Computed values

| compound | case | theory | remark | result |
|---|---|---|---|---|
| reaction of the F⁻ anion with the silicon nitride model compound Si(OH)3-NH2 to break the Si–N bond under aqueous conditions | with 4 extra explicit water molecules and 1 M etchant, via an associative route | ωB97M-V/C-PCM//B3LYP-D4 | this method missed its lab check; the change with temperature is unreliable; ωB97M-V's Si-N barriers are far below those from measured etch rates | log10 k (Eyring, per bond, k in s⁻¹, 80 °C, 1 M etchant) 5.1 |
| the aqueous cleavage of the Si-O bond of Si(OH)2-O in the ring Si(OH)2O(Si(OH)2O) (a cluster model of strained SiO2) by H3PO4 | 3 further explicit waters, etchant at 1 mol/L, associative path | LC-ωPBE-D3(BJ)/SMD//B3LYP-D4 | this method missed its lab check; the change with temperature is unreliable | log10 k (Eyring, per bond, k in s⁻¹, 80 °C, 1 M etchant) 8.4; log10 k (Eyring, per bond, k in s⁻¹, 160 °C, 1 M etchant) 7.4 |